An In atom (with a share of the trapped electrons; neighbours O at 2.14, 2.18 and 2.22 Å; nearest metal In at 3.05 Å; 4.12 Å from the defect) at interstitial H (charge -1; as a hydroxyl; nearest metals Ga at 2.4 Å, Ga at 2.5 Å, Zn at 2.5 Å, Zn at 2.7 Å and In at 2.9 Å) in amorphous InGaZnO4 of low density (5.53 g/cm³) was studied in LAK on r²SCAN geometries (remark: such values missed their lab check, which had only other elements; a learned potential made the glass; metals trap two of the electrons, and in HSE06 such forms are almost never as stable as charge +1; includes a lasting rearrangement of the glass), where its C_Q(¹¹⁵In) equals -193 MHz and its electric field gradient asymmetry parameter equals 0.52.